DFT results

WMnIr6 (P4/mmm) | r²SCAN | mean Bader basin volume (W): 11.7 Å³ | mean Bader basin volume (Mn): 9.2 Å³ | mean Bader basin volume (Ir): 15.5 Å³